First-principles data

tetragonal NdNiRuAs2 (1 1 2) surface in P4/nmm, No. 129 / BEEF-vdW, on RPBE's structures / E_ads(O) from BEEF-vdW: -0.75 eV